crystal	symmetry	method	computed E_g [eV]
Hf-Mn-In compound Hf3Mn2In	No. 123	DFT (r2SCAN)	0.00
Cu-Zn compound Cu8Zn	No. 139	DFT (r2SCAN)	0.00
iron titanium oxide Fe4Ti2O9	No. 9	hybrid DFT (HSE06)	1.54
copper vanadium oxide CuV4O11	No. 8	hybrid DFT (HSE06)	2.48